When the reaction Ir(MeCp)(cod)(g) + 75/4 O2(g) → Ir(s) + 14 CO2(g) + 19/2 H2O(g) (cod: 1,5-cyclooctadiene) is calculated with CCSD(T) with measured sublimation enthalpies, the heat of reaction at 298 K (ΔH) is -83.16 eV.
When the reaction MoI4(g) + Si3H8(g) → MoSi2(s) + SiI4(g) + 4 H2(g) is calculated with ωB97M-V with measured sublimation enthalpies and rev-vdW-DF2's formation energy of the solid (remark: this method missed its lab check), the heat of reaction at 298 K (ΔH) is -4.88 eV.
We ran ωB97M-V with measured sublimation enthalpies on the reaction Ru(tmm)(CO)3(g) + 4 HCOOH(g) → Ru(s) + 11 CO(g) + 7 H2(g) (tmm: trimethylenemethane) (remark: this method missed its lab check) and found that its heat of reaction at 298 K (ΔH) is 7.03 eV.
We ran ωB97M-V with measured sublimation enthalpies and rev-vdW-DF2's formation energy of the solid on the reaction 3 [AlCl3]2(g) + 1/2 [ScBr3]2(g) + 6 H2(g) → Al3Sc(s) + 3 AlBrCl2(g) + 12 HCl(g) (remark: this method missed its lab check) and found that its heat of reaction at 298 K (ΔH) is 16.69 eV.
We ran ωB97M-V with measured sublimation enthalpies and rev-vdW-DF2's formation energy of the solid on the reaction Ta(N(CH3)2)5(g) + 3 Al(CH3)3(g) + 2 H2(g) → Al3Ta(s) + 5 CH3NCH2(g) + 9 CH4(g) (remark: this method missed its lab check) and found that its heat of reaction at 298 K (ΔH) is -0.10 eV.
We ran CCSD(T) with measured sublimation enthalpies and rev-vdW-DF2's formation energy of the solid on the reaction 3 Ir(CH2CHCH2)3(g) + 5/3 Si3H8(g) → Ir3Si5(s) + 9 CH3CHCH2(g) + 13/6 H2(g) and found that its heat of reaction at 298 K (ΔH) is -12.03 eV.
We ran ωB97M(2) with measured sublimation enthalpies on the overall reaction WCl6 (g) → W (s) + 3 Cl2 (g) (remark: the same calculation in ωB97M-V missed its lab check) and found that its heat of reaction at 298 K (ΔH) is 6.26 eV.
We ran ωB97M(2) with measured sublimation enthalpies on the reaction MoO2I2(g) + 2 H2(g) → Mo(s) + I2(g) + 2 H2O(g) (remark: the same calculation in ωB97M-V missed its lab check) and found that its heat of reaction at 298 K (ΔH) is 0.18 eV.
When the reaction Rh(EtCp)(chd)(g) + 9/2 CH3CH(CH3)OH(g) → Rh(s) + 9/2 CH3C(CH3)O(g) + 13/2 C2H4(g) (chd: 1,3-cyclohexadiene) is calculated with ωB97M(2) with measured sublimation enthalpies (remark: the same calculation in ωB97M-V missed its lab check), the heat of reaction at 298 K (ΔH) is 4.78 eV.
When the reaction 2 TaCl5(g) + 6 [Al(CH3)2Cl]2(g) → Ta2Al(s) + 11 Al(CH3)Cl2(g) + 13 CH3(g) is calculated with ωB97M(2) with measured sublimation enthalpies and rev-vdW-DF2's formation energy of the solid (remark: the same calculation in ωB97M-V missed its lab check), the heat of reaction at 298 K (ΔH) is 27.11 eV.
When the reaction 1/2 [RhCl3]2(g) + Si2H6(g) → RhSi(s) + SiHCl3(g) + 5/2 H2(g) is calculated with ωB97M-V with measured sublimation enthalpies and rev-vdW-DF2's formation energy of the solid (remark: this method missed its lab check), the heat of reaction at 298 K (ΔH) is -6.97 eV.
We ran ωB97M(2) with measured sublimation enthalpies and rev-vdW-DF2's formation energy of the solid on the reaction Ru(acac)2(CO)2(g) + 3/2 SiH3Cl(g) → RuSi(s) + 4/5 CH2CCCCH2(g) + 1/2 SiHCl3(g) + 2 CH3CHO(g) + 4 CO(g) + 17/5 H2(g) (acac: acetylacetonate) (remark: the same calculation in ωB97M-V missed its lab check) and found that its heat of reaction at 298 K (ΔH) is 6.08 eV.
When WCl5(g) + 13/2 SiHCl3(g) → WSi2(s) + 9/2 SiCl4(g) + 13/2 HCl(g) is calculated with ωB97M(2) with measured sublimation enthalpies and rev-vdW-DF2's formation energy of the solid (remark: the same calculation in ωB97M-V missed its lab check), the heat of reaction at 298 K (ΔH) is 0.32 eV.
When the reaction 2 [Al(CH3)2Cl]2(g) + NiCl2(g) → NiAl(s) + 3 Al(CH3)Cl2(g) + 5 CH3(g) is calculated with ωB97M(2) with measured sublimation enthalpies and rev-vdW-DF2's formation energy of the solid (remark: the same calculation in ωB97M-V missed its lab check), the heat of reaction at 298 K (ΔH) is 7.17 eV.
We ran ωB97M-V with measured sublimation enthalpies and rev-vdW-DF2's formation energy of the solid on TaI5(g) + 13/12 Si3H8(g) → TaSi2(s) + 5/4 SiI4(g) + 13/3 H2(g) (remark: this method missed its lab check) and found that its heat of reaction at 298 K (ΔH) is -2.86 eV.
We ran ωB97M(2) with measured sublimation enthalpies and rev-vdW-DF2's formation energy of the solid on the reaction RuCl2(CO)3(g) + 8 Al(CH3)3(g) → RuAl6(s) + 2 AlCl(g) + 3 CO(g) + 24 CH3(g), per RuCl2(CO)3 consumed (remark: the same calculation in ωB97M-V missed its lab check) and found that its heat of reaction at 298 K (ΔH) is 42.11 eV.
When the reaction NbH3Cp2(g) + 43/12 SiH2I2(g) → NbSi2(s) + 19/12 SiI4(g) + 10/3 CH3CCH(g) + 3 H2(g) + 5/6 HI(g) is calculated with CCSD(T) with measured sublimation enthalpies and rev-vdW-DF2's formation energy of the solid, the heat of reaction at 298 K (ΔH) is 3.20 eV.
We ran ωB97M-V with measured sublimation enthalpies and rev-vdW-DF2's formation energy of the solid on the reaction Ti(N(CH3)2)4(g) + Al(C2H5)3(g) → TiAl(s) + 2 HN(CH3)2(g) + 2 CH3NCH2(g) + 3 C2H4(g) + 3/2 H2(g) (remark: this method missed its lab check) and found that its heat of reaction at 298 K (ΔH) is 4.90 eV.
When the reaction 2 Ru(C6H6)(chd)(g) + 6 SiH3Cl(g) → Ru2Si3(s) + 2 C6H6(g) + 3 SiCl2(g) + 6 C2H2(g) + 11 H2(g) (chd: 1,3-cyclohexadiene) is calculated with ωB97M(2) with measured sublimation enthalpies and rev-vdW-DF2's formation energy of the solid (remark: the same calculation in ωB97M-V missed its lab check), the heat of reaction at 298 K (ΔH) is 12.71 eV.
When the reaction 2 Ir(C2H4)2Cp(g) + 9 AlH3(N(CH3)3)(g) → Ir2Al9(s) + 2 CpH(g) + 9 N(CH3)3(g) + 4 C2H4(g) + 25/2 H2(g) is calculated with CCSD(T) with measured sublimation enthalpies and rev-vdW-DF2's formation energy of the solid, the heat of reaction at 298 K (ΔH) is -4.13 eV.
We ran ωB97M-V with measured sublimation enthalpies and rev-vdW-DF2's formation energy of the solid on the reaction Ni(dmap)2(g) + 1/2 Si2Cl6(g) → NiSi(s) + CH3N(CH3)CH2C(CH3)O(g) + CH3NCH2(g) + 3/2 C2H2(g) + 3 HCl(g) + H2O(g) (dmap: 1-dimethylamino-2-propoxide) (remark: this method missed its lab check) and found that its heat of reaction at 298 K (ΔH) is 5.82 eV.
When the reaction 2 Ru(acac)3(g) + 21/2 [AlH(CH3)2]2(g) → Ru2Al3(s) + 4 AlH2(acac)(g) + 14 Al(CH3)3(g) + 2 Hacac(g) + 11/2 H2(g) (Hacac: acetylacetone (enol), acac: acetylacetonate) is calculated with ωB97M(2) with measured sublimation enthalpies and rev-vdW-DF2's formation energy of the solid (remark: the same calculation in ωB97M-V missed its lab check), the heat of reaction at 298 K (ΔH) is -3.43 eV.